Computed values

## amorphous mixed oxide of indium, gallium and zinc in the atomic proportions 2:1:1, O atom (bonded to 2 In and 2 Zn; 3.20 Å from the defect) at an O vacancy with one H 2.6 Å away (charge -1; as H on metal; the missing O was bonded to 2 In and 2 Zn; the metals nearest to the vacant site are Zn at 1.6 Å, In at 1.9 Å, In at 2.1 Å, Zn at 2.5 Å and Zn at 3.5 Å)
LAK on r2SCAN geometries results
remark: such values missed their lab check; a learned potential made the glass; metals trap two of the electrons, and in HSE06 such forms are almost never as stable as charge +1
quadrupole coupling C_Q of ¹⁷O: 1.58 MHz

## amorphous indium zinc oxide with an atomic In:Zn ratio of 2:1, O atom (bonded to 3 In and 1 Zn; 2.67 Å from the defect) at an O vacancy holding two H (charge +2; as one H on metal and a hydroxyl; the missing O was bonded to 4 In; nearest metals In at 1.9 Å, In at 2.0 Å, In at 2.4 Å, In at 2.6 Å and In at 3.3 Å)
DFT-r2SCAN results
remark: such values missed their lab check; a learned potential made the glass; includes a lasting rearrangement of the glass; the sign means little, as η is near 1
quadrupole coupling C_Q of ¹⁷O: 2.42 MHz
field-gradient asymmetry η: 0.98